Calculated properties

| crystal | space group | system | theory | remark | formation energy [eV] |
|---|---|---|---|---|---|
| Cd₃Hg₂Se₅ | Cm, no. 8 | neutral Se monovacancy (VSe) (site 3 of 3), 30-atom cell, from the pure elements | HSE06 hybrid DFT | - | 2.21 |
| Au₈Ag₃Ga₂ | Cmmm, no. 65 | neutral antisite Ga on the Au sublattice (GaAu) (9-fold site), 26-atom cell, from the pure elements | r2SCAN meta-GGA | - | 0.20 |
| Hg₂Zn₅S₆Te | R3m, no. 160 | neutral S monovacancy (VS) (site 5 of 6), 42-atom cell, from the pure elements | DFT-LDA | doubtful: it includes the strain energy of another functional's geometry | 4.40 |
| PbHgZn₂Te₄ | Pmm2, no. 25 | neutral Zn monovacancy (VZn), 32-atom cell, from the pure elements | r2SCAN meta-GGA | - | 1.48 |
| Ta₂Nb₃VC₃ | P3m1, no. 156 | neutral vanadium monovacancy (v_{V}), 36-atom cell, from the pure elements | PET-MAD-S 1.6 (machine-learned potential) | - | 4.59 |
| La₂Ta₂O₅Se₂ | I4/mmm, no. 139 | neutral Ta monovacancy (VTa), 33-atom cell, from the pure elements | DFT (PBEsol) | - | 0.32 |
| MgTi₂Pt₂CuZn₂ | P4̄m2, no. 115 | neutral antisite Cu on the Ti sublattice (CuTi), 32-atom cell, from the pure elements | HSE06 hybrid DFT | doubtful: it includes the strain energy of another functional's geometry | 1.10 |
| Sr2CaCu2 | P4/mbm | neutral Sr-on-Ca antisite, 30-atom cell, from the pure elements | rev-vdW-DF2 | doubtful: it includes the strain energy of another functional's geometry | 0.13 |
| ZrTi₂N₃ | I4/mmm, no. 139 | neutral N monovacancy (VN) (next to 2 Ti and 4 Zr), 30-atom cell, from the pure elements | r2SCAN meta-GGA | - | 3.43 |
| Mg₂Pt₉Sn | P4/mmm, no. 123 | neutral Pt monovacancy (VPt) (site 1 of 4), 24-atom cell, from the pure elements | r2SCAN meta-GGA | - | 0.87 |
| TiRu₅Al₄ | P4/mmm, no. 123 | neutral Ru monovacancy (VRu) (site 1 of 3), 40-atom cell, from the pure elements | DFT (PBEsol) | - | 1.33 |
| Nb₁₅In | Pm3̄m, no. 221 | neutral O at an interstitial site (Oᵢ), 32-atom cell, In-rich | HSE06 hybrid DFT | doubtful: it includes the strain energy of another functional's geometry | -3.60 |
| BaSr3Zr4O12 | Pm | neutral O vacancy (site 1 of 8), 40-atom cell, from the pure elements | r2SCAN+rVV10 | - | 7.20 |
| In₃Al₅P₆Sb₂ | Cm, no. 8 | neutral Al monovacancy (VAl) (site 5 of 5), 48-atom cell, from the pure elements | PET-OMAD-S (machine-learned potential) | - | 4.49 |
| lithium triniobate (LiNb₃O₈) | P1, no. 1 | neutral O monovacancy (VO) (site 4 of 8), 36-atom cell, from the pure elements | r2SCAN+D3(BJ) | doubtful: it includes the strain energy of another functional's geometry | 5.39 |
| Fe₁₁Co₅ | P4/mmm, no. 123 | neutral Co monovacancy (VCo) (site 2 of 3), 32-atom cell, Fe-rich | r2SCAN meta-GGA | - | 1.94 |
| NaMgSO4F | C2/c | neutral Mg-on-Na antisite, 32-atom cell, from the pure elements | WC | doubtful: it includes the strain energy of another functional's geometry | 2.85 |
| Sr₅Pd₂Ag | Fmmm, no. 69 | neutral Ag monovacancy (VAg), 32-atom cell, from the pure elements | r2SCAN meta-GGA | - | 0.89 |
| Cd₃HgZn₂Te₆ | Pm, no. 6 | neutral Te monovacancy (VTe) (next to 2 Cd, 1 Hg and 1 Zn), 24-atom cell, from the pure elements | HSE06 hybrid DFT | doubtful: it includes the strain energy of another functional's geometry | 2.18 |
| RbKPb2I6 | R3 | neutral H interstitial, 30-atom cell, from the pure elements | r2SCAN meta-GGA | - | 2.52 |
| InAl3P3As | Cm | neutral As vacancy, 48-atom cell, from the pure elements | DFT-LDA | doubtful: it includes the strain energy of another functional's geometry | 4.49 |
| Ni9Si2Sb | P4/mmm | neutral Sb vacancy, 48-atom cell, from the pure elements | optB86b-vdW | doubtful: it includes the strain energy of another functional's geometry | 1.79 |
| WPt₁₂ | Im3̄, no. 204 | neutral C at an interstitial site (Cᵢ), 26-atom cell, W-rich | r2SCAN+SOC | doubtful: it includes the strain energy of another functional's geometry | 1.96 |
| Ga3Al3P4As2 | Pm | neutral Al interstitial, 24-atom cell, from the pure elements | DFT (PBEsol) | doubtful | 2.70 |
| YBiO₂F₂ | P4̄m2, no. 115 | neutral antisite Y on the Bi sublattice (YBi), 24-atom cell, from the pure elements | HSE06 hybrid DFT | doubtful: it includes the strain energy of another functional's geometry | -7.00 |
| Zr₃Co₂In₃ | P31m, no. 157 | neutral In monovacancy (VIn), 24-atom cell, from the pure elements | DFT (PBEsol) | - | 2.42 |
| BaRhCu₂ | R3m, no. 160 | neutral Rh monovacancy (VRh), 32-atom cell, from the pure elements | HSE06 hybrid DFT | doubtful: it includes the strain energy of another functional's geometry | 0.73 |
| Y₂PTe | R3̄m, no. 166 | neutral Y interstitial (Yᵢ), 28-atom cell, from the pure elements | HSE06 hybrid DFT | doubtful: it includes the strain energy of another functional's geometry | 4.96 |
| Y₃AgAl₃Ge₂ | P31m, no. 157 | neutral Y monovacancy (VY), 27-atom cell, from the pure elements | HSE06 hybrid DFT | doubtful: it includes the strain energy of another functional's geometry | 2.78 |
| BaCuAs | P2₁3, no. 198 | neutral Ba interstitial (Baᵢ), 24-atom cell, from the pure elements | DFT (PBEsol) | - | 3.64 |
| MgY2Sn9 | P4/mmm | neutral H interstitial, 24-atom cell, from the pure elements | r2SCAN meta-GGA | - | 0.71 |
| Sn₂Si₅C₆Ge | P1, no. 1 | neutral antisite Si on the Sn sublattice (SiSn) (next to 2 C), 28-atom cell, from the pure elements | r2SCAN meta-GGA | - | -1.69 |